Computed values

r2SCAN+rVV10 run on otherwise H-terminated Si(001)-(2×1), reaction SiH2I2(g) → SiH2I* + I* (dissociative adsorption) at neighbouring atoms of two dimers in one row (bare Si and bare Si), 2.36 nm² slab cell finished: length of the new Si-Si bond in the product = 2.35 Å, length of the new I-Si bond in the product = 2.49 Å
HSE06 on r2SCAN geometries run on non-crystalline In-Ga oxide of metal composition In:Ga = 1:1, Ga atom (bonded to 6 O; 3.64 Å from the defect) at interstitial H (charge -1; as a hydroxyl; nearest metals In at 2.4 Å, Ga at 2.6 Å, In at 2.8 Å, Ga at 3.1 Å and Ga at 3.3 Å) (remark: such values missed their lab check; a learned potential made the glass; metals trap two of the electrons, and in HSE06 such forms are almost never as stable as charge +1) finished: quadrupole coupling C_Q of ⁷¹Ga = -24.0 MHz
PBEsol run on cassiterite (SnO2), interstitial Br diffusion, path: the lowest for long-range travel along one line, charge +1 (remark: a rival form or path lies close; not checked against measurements) finished: migration volume (positive if pressure raises the barrier) = -0.8 Å³, slope of the migration barrier with tensile biaxial strain in the (001) plane = -87 meV/%, slope of the migration barrier with tensile strain under uniaxial stress along [100] (minimum over orientations) = -50 meV/%, slope of the migration barrier with tensile strain under uniaxial stress along [100] (maximum over orientations) = 17 meV/%
r2SCAN ΔSCF on r2SCAN+rVV10 geometries run on bare monoclinic ZrO2(-111), C atom (in CH3O; bonded to 3 H and O) of reacted SiMe3(OMe) (split into C3H9Si (on O) and CH3O (on Zr)), coverage 0.75 per nm² (remark: not checked against measurements; other products may be lower) finished: core-level C 1s binding-energy shift (relative to C bonded to 3 H and O in gaseous SiMe3(OMe)) = -1.05 eV, initial-state part of the C 1s shift (relative to C bonded to 3 H and O in gaseous SiMe3(OMe)) = 0.39 eV, final-state (screening) part of the C 1s shift (relative to C bonded to 3 H and O in gaseous SiMe3(OMe)) = -1.44 eV
LAK + Landauer transport run on Al_Si substitutional defect at the (111) twin boundary of MnP-type NiSi, solute coverage of 0.88 nm⁻² (remark: the same calculation in r2SCAN missed its lab check on pure metals' clean boundaries; the solute hardly binds there; the solute's site lies off the boundary plane; may not be converged) finished: specific resistance added to the clean boundary's = -0.010 fΩ m², specific resistance = 1.62 fΩ m², mean electron reflection probability = 49.6 %, Landauer conductance per area = 0.3061 ×10¹⁵ S/m²
LAK on r2SCAN geometries run on Ca-substituted InP (F-43m, 3.12% Ca occupancy on the In site, 6.1×10²⁰ cm⁻³), periodically arranged neutral impurities, cell dimensions from r2SCAN+rVV10 for the undoped crystal, no spin-orbit interaction (remark: the same calculation in HSE06 missed its lab check) finished: rise of the absorption edge = 0.334 eV, optical effective mass of the holes = 0.670 m_e, unscreened plasma energy = 1.12 eV
r2SCAN+rVV10 + harmonic transition-state theory on rescaled rev-vdW-DF2 geometries and vibrations run on O diffusion into the stepped Ir(211) surface, adsorbed oxygen at 15.1 atoms per nm² (11 per cell), only the most loosely bound atom leaving the adlayer, from its most favorable surface site to its most favorable site at most 2.15 Å below the surface (remark: not checked against measurements) finished: log10 of the rate constant in s⁻¹ (200 °C) = -12.0, log10 of the rate constant in s⁻¹ (300 °C) = -7.7, log10 of the rate constant in s⁻¹ (400 °C) = -4.6
RPBE-D3//r2SCAN+rVV10 run on GaEt3 adsorbed on Ge(100)-(2×1), with one Cl on each dimer atom, coverage 0.78 × 10¹⁴ cm⁻², molecular state (remark: not checked against measurements; at best metastable, as a reacted form is lower in r2SCAN+rVV10) finished: adsorption energy (negative if bound) = -0.43 eV
HSE06 ΔSCF on r2SCAN geometries run on ordered Hf0.5Zr0.5O2 [Pc], Sr_Hf–Y_Zr complex, polar orthorhombic phase, Hf and Zr in alternate (001) planes, charge -1, atom: O with 1 O at 1.49 Å, 1 Hf at 2.08 Å, 1 Y at 2.24 Å and 1 Sr at 2.64 Å, 2.2 Å from the defect (remark: such values missed their lab check) finished: core-level O 1s binding-energy shift (relative to the same site in the perfect crystal) = 2.99 eV, core-level O 1s binding-energy shift (relative to the mean over O's sites in the perfect crystal) = 2.75 eV
ωB97X-D3(BJ) run on gas-phase conversion of Al(CH3)2Cl to Al(SiCl3)(CH3)2 via silylation by Si2Cl6 with release of SiCl4 finished: reaction entropy at 298 K and 1 bar = 2.1 J/(mol K), zero-point contribution to the reaction enthalpy = -0.7 kJ/mol
PBE0-D3(BJ)/SMD//B3LYP-D4 run on acid hydrolysis of the Si–Cl bond in Si(SiH3)3–Cl (a cluster model of halogen-etched silicon) by H3O⁺ in aqueous solution, no further explicit waters, etchant at 1 mol/L, direct path with no adduct (remark: this method missed its lab check; with so few waters the separated reactants lie too high, so the etchant seems too reactive) finished: Gibbs energy of the reactant complex relative to the separated reactants (25 °C) = 24.2 kJ/mol, Gibbs energy of the transition state relative to the separated reactants (Si-O forms, Si-Cl breaks and H transfer, 25 °C) = 185.2 kJ/mol, Gibbs energy of the product complex relative to the separated reactants (25 °C) = 70.1 kJ/mol
HSE06-D3(BJ)//r2SCAN+rVV10 run on GaN(10-10) with each surface Ga terminated by one F and each surface N by one H, etch step *Ga + *NH + HF(g) + H2O(g) → *Ga-F + *NH-H + H2O(g) (HF splitting its H-F bond over Ga and NH, with H2O as the proton's relay), periodic slab with a lateral area of 0.99 nm² (remark: the saddle covers only a later part of the step) finished: theoretical gap of the thin slab with its surface states (at the transition state) = 3.85 eV
B2GP-PLYP-D3(BJ)//ωB97X-D3(BJ) run on gas-phase dissociation MnCp(CO)(CNMe) → MnCp(CNMe) + CO, CNMe: methyl isocyanide (remark: not checked against measurements; a ground state's spin is unsure; spin-contaminated) finished: bond dissociation energy at 0 K = 0.89 eV
PBEsol ΔSCF on r2SCAN+rVV10 geometries run on Ti(0001) (clean surface), C atom (in C5HF4O2; bonded to 2 C and O) of reacted hexafluoroacetylacetone (enol) (split into C5HF4O2 (on Ti), 2 × F (on Ti) and H (on Ti)), surface coverage 0.84 nm⁻² (remark: its lab check passed, but had no case like this; other products may be lower) finished: core-level C 1s binding energy (from the Fermi level, calibrated to one measured line) = 286.52 eV
r2SCAN molecular dynamics run on clean TiN(100), one impact of a neutral 50 eV Ar atom, perpendicular impact 0.1 Å from the topmost atom (N), trajectory 0.10 Å from N at the top and 0.10 Å from Ti at −2.2 Å relative to the top, substrate T = 0 K, depth referenced to the highest host atom, negative values above it (remark: one trajectory, not a mean) finished: distance from the projectile to its nearest atom (at 26.3 fs) = 1.46 Å, distance from the projectile to its nearest atom (at 48.5 fs) = 2.12 Å, distance from the projectile to its nearest atom (at 112.3 fs) = 2.50 Å, distance from the projectile to its nearest atom (at 143.1 fs) = 2.78 Å, distance from the projectile to its nearest atom (at 167.1 fs) = 3.17 Å, distance from the projectile to its nearest atom (at 191.2 fs) = 3.80 Å
HSE06 run on wurtzite AlN [P63mc], S_N–Ti_Al complex, q = +1, S = 1/2, approximate Cs symmetry finished: net spin on all the Al atoms = 0.06 electrons, net spin on all the N atoms = 0.08 electrons, net spin on all the S atoms = 0.02 electrons, net spin on all the Ti atoms = 0.84 electrons
RPBE//r2SCAN+rVV10 run on SnF4 (001) surface, reaction Sn(NMe2)3* + F* → Sn vacancy + SnF(NMe2)3(g) at a top Sn atom (originally bonded to 6 F), lateral cell area of 1.65 nm² (remark: not checked against measurements; a state may be metastable) finished: desorption energy of the etch product = 1.33 eV
PBE0-D3(BJ)//ωB97X-D3(BJ) run on the gas-phase abstraction Ti(N(CH3)2)2Cl2 + SiCl3 → Ti(N(CH3)2)2Cl + SiCl4 (remark: the same calculation in ωB97M-V missed its lab check on activation energies) finished: activation enthalpy at 298 K (from separated reactants, doublet path) = -8.0 kJ/mol
PBEsol run on α-cristobalite SiO2(101) surface with 4.9 single silanol groups per nm², band of the rock of CH3 bonded to N (mixed with the antisymmetric N-C stretch of CH3 bonded to N; the 4th highest in wavenumber of 4 such; one mode per cell) at the reacting site after the step O-H* + SiMe2(NMe2)2 → O-SiMe2(NMe2)* + HNMe2, lateral cell size 1.6 nm² (remark: not checked against measurements; the product may have lower forms) finished: infrared intensity (per cell, field normal to the surface) = 1.3 km/mol
r2SCAN run on a-InGaZnO4 (low density, 5.53 g/cc), O atom (bonded to 3 Ga; 3.15 Å from the defect) at an O vacancy with one H 4.3 Å away (charge +1; as H on metal; the missing O was bonded to 3 Ga and 1 Zn; the metals nearest to the vacant site are Ga at 2.1 Å, Zn at 2.2 Å, Ga at 2.4 Å, Ga at 2.5 Å and Ga at 3.1 Å) (remark: such values missed their lab check; a learned potential made the glass; the structure isn't a minimum in HSE06) finished: quadrupole coupling C_Q of ¹⁷O = 5.48 MHz, field-gradient asymmetry η = 0.21
RPBE run on a single Sn adatom on bare RuAl(110), unreacted with the surface (remark: the same calculation in r2SCAN+rVV10 missed its lab check) finished: binding energy against the free atom (positive if bound) = 3.81 eV
HSE06 run on near-interface O vacancy in a-Al2O3/β-Ga2O3(-201), 0.7 Å into the amorphous Al2O3 from interface 2, total charge +2, reaction: H in the O vacancy + H on a nearby anion → the vacancy + H2 (remark: one path at one site in one model; the reactants have a lower arrangement; not checked against measurements) finished: forward barrier = 0.57 eV, reaction energy (final less initial state) = 0.43 eV
HSE06 ΔSCF on r2SCAN+rVV10 geometries run on pristine β-Si3N4(0001), N atom (bonded to 2 C and Ta) of intact adsorbed Ta(NtBu)(NEt2)3, surface coverage 0.67 nm⁻² (remark: its lab check passed, but had no case like this; the surface is metastable, as it has a lower form) finished: core-level N 1s binding energy (from the vacuum level of the adsorbate-free surface, calibrated to one measured line) = 404.23 eV, core-level N 1s binding-energy shift (relative to the substrate's own line) = 1.57 eV
optB88-vdW//rev-vdW-DF2 run on the reaction BHCl2* → BCl2* + H* on Rh(100) (remark: the same calculation in rev-vdW-DF2 missed its lab check; the saddle is mainly another motion than the bond's breaking; further bonds break past the saddle) finished: activation barrier from the adsorbed reactant = 0.00 eV, energy of the transition state relative to the gas-phase reactant = -1.86 eV